Q: What does r2SCAN+rVV10 give for monoclinic Cd₄GeSe₆ (Cc, #9)?
A: The bulk modulus B is 38 GPa.